1. 1.4×10²¹ cm⁻³ C-doped GaAlAs<sub>2</sub> (P-4m2 host, As-site dopant fraction 6.25%), ordered alloy, neutral dopants in a periodic supercell, undoped r2SCAN lattice parameters, without SOC: LAK on r2SCAN geometries (remark: not checked against measurements) dopant scattering potential for holes (rms matrix element times cell volume, between states 0.78 Å⁻¹ apart and 0.23 eV from the band edge) 53 eV Å³